Calculated properties

amorphous InGaZnO<sub>4</sub> with a low mass density of 4.75 g cm⁻³, Ga atom (with a share of the trapped electrons; neighbours O at 1.87, 1.89 and 1.94 Å; nearest metal Ga at 2.42 Å; 3.14 Å from the defect) at interstitial H (charge -1; as a hydroxyl; nearest metals Ga at 2.4 Å, Zn at 2.6 Å, In at 2.6 Å, Ga at 3.0 Å and Ga at 3.1 Å) by HSE06 ΔSCF on r2SCAN geometries (remark: not checked against measurements; a learned potential made the glass; metals trap two of the electrons, and in HSE06 such forms are almost never as stable as charge +1; includes a lasting rearrangement of the glass; without the cell's charged background, about 0.2 eV higher per unit of positive charge) => Ga 2p binding energy relative to the average for gallium in the defect-free film -0.61 eV